DFT results

1. La₃Sn₇ in Cmmm, r2SCAN structure, axes a < c < b: PBEsol + Boltzmann transport with a constant mean free path (remark: not checked against measurements) transverse orbital magnetoresistance Δρ/ρ (averaged over three axes, with field times mean free path at 100 T nm) 7.6 %, transverse orbital magnetoresistance Δρ/ρ (averaged over three axes, with field times mean free path at 1000 T nm) 130 %, longitudinal orbital magnetoresistance Δρ/ρ (averaged over three axes, with field times mean free path at 100 T nm) 3.7 %, longitudinal orbital magnetoresistance Δρ/ρ (averaged over three axes, with field times mean free path at 1000 T nm) 41 %
2. one added water molecule (whole or as two hydroxyls) in amorphous In-Zn oxide (In:Zn = 1:2), at a site beside a void where it rests at charge 0 as two hydroxyls, with O bonded to In at 2.12 Å, In at 2.20 Å, and O bonded to Zn at 1.99 Å, In at 2.25 Å, In at 2.33 Å, Fermi level at the conduction band minimum, against water vapour: HISS (remark: a learned potential made the glass; not checked against measurements, and a related check on crystals missed; without dispersion; one site in one model) formation energy (charge 0) -0.48 eV
3. reaction Co(tmeda)Cl* → CoCl* + tmeda* on Si-terminated CoSi2(111), tmeda: tetramethylethylenediamine: RPBE//rev-vdW-DF2 (remark: only an estimate, as no saddle converged) activation barrier from the adsorbed reactant 0.13 eV
4. InGaZnO4 in P2/m, Hf on In's site next to a vacancy of Zn, Ga and Zn ordered in rows, charge 0, spin 1/2, on the In site with 6 O at a mean 2.19 Å, about C1 symmetry, nucleus: Ga with 4 O at 1.84 to 1.88 Å, 2.42 Å from the atom with the most spin: r2SCAN on HSE06 geometries (remark: this charge is never the stable one; the isotropic part lacks core polarization; in a test radical the isotropic part was over 25% off the all-electron value) isotropic ⁶⁹Ga hyperfine coupling a -55.7 MHz, axial ⁶⁹Ga hyperfine coupling b (A∥ = a + 2b) 1.00 MHz
5. RuH₂(PF₃)₂_ads → RuH₂(PF₃)_ads + PF₃_ads step on the Ru/Si-terminated surface of CsCl-type RuSi(110): harmonic transition-state theory on optB88-vdW//rev-vdW-DF2 (remark: the same calculation in rev-vdW-DF2 missed its lab check on barriers; the barrier may be too low, as DFT didn't follow the whole path) log10 of the forward rate constant in s⁻¹ (200 °C) 1.3, log10 of the forward rate constant in s⁻¹ (300 °C) 3.2, log10 of the forward rate constant in s⁻¹ (400 °C) 4.5, log10 of the backward rate constant in s⁻¹ (300 °C, per site at unit coverages) 3.6
6. monoclinic Ga₂O₃, nearest-neighbor C(O)–C(O) pair, charge +2, on the O site with 3 Ga at 1.84 to 1.94 Å, atom: Ga with 3 O at 1.80 to 1.85 Å and 1 C at 2.01 Å, 2.0 Å from the defect: r²SCAN (remark: leaves out electrons in basins with no nucleus) Bader charge of Ga (ground state) 1.81 e, change in the Bader charge of Ga (from the perfect crystal) -0.10 e
7. α-cristobalite SiO2(101) with 4.9 F per nm², etch step (*O)3SiF + FNO(g) → (*O)2SiF2 + *ONO (FNO breaking the Si-O back bond), 1.63 nm² cell: r2SCAN+rVV10 highest occupied level of the slab (before the step, relative to vacuum) -9.39 eV, lowest unoccupied level of the slab (before the step, relative to vacuum) -2.32 eV, change in the cell's outward dipole (with the products adsorbed, from the surface before the step) 0.28 e Å
8. gaseous FeCp(CO)2, name: dicarbonyl(cyclopentadienyl)iron: ωB97M-V//ωB97X-D3(BJ) Fe 3d share of the extra electron's orbital in the relaxed anion 84 %, Fe 4s share of the extra electron's orbital in the relaxed anion 6 %, C 2p share of the extra electron's orbital in the relaxed anion 6 %, root-mean-square radius of the extra electron's orbital in the relaxed anion 1.1 Å